At the DFT-PBEsol level, ScNiGa (space group P6_3/mmc, no. 194) shows an enthalpy of formation of -0.7 eV per atom.

According to r²SCAN+rVV10, CuGaGe (space group F-43m, no. 216) has an enthalpy of formation of 0.0 eV per atom.

According to DFT-HSE06, Ga6N2SbAs3 (space group P1, no. 1) has an enthalpy of formation of -0.2 eV per atom.

At the DFT (LDA) level, Hf2Si (space group P63/mmc) shows an enthalpy of formation of -0.6 eV per atom. Measurements on Hf2Si (I4/mcm) find a formation enthalpy of -188.3 kJ/mol.

According to DFT-PBEsol, RbKAuAs (space group Amm2) has an enthalpy of formation of -0.5 eV per atom.

At the rVV10 level, K3Zn2F7 (space group I4/mmm, no. 139) (remark: doubtful: it includes the strain energy of another functional's geometry) shows an enthalpy of formation of -2.7 eV per atom.

According to OFR2, Ta8CoSi3 (space group P422, no. 89) has an enthalpy of formation of -0.5 eV per atom.

At the DFT-r2SCAN level, LaLuScAu3 (space group I4/mmm, no. 139) shows an enthalpy of formation of -0.9 eV per atom.

According to BEEF-vdW, LaYTl2S4 (space group P2/m, no. 10) has an enthalpy of formation of -1.6 eV per atom.

According to optPBE-vdW, Ta3Nb3As3Sb2P (space group C2, no. 5) has an enthalpy of formation of -0.4 eV per atom.

At the vdW-DF2 level, TiZrSnS6 (space group Cm, no. 8) shows an enthalpy of formation of -1.2 eV per atom.

According to DFT-r2SCAN, As3PSe6 (space group Pm, no. 6) (remark: doubtful: it includes the strain energy of another functional's geometry) has an enthalpy of formation of -0.1 eV per atom.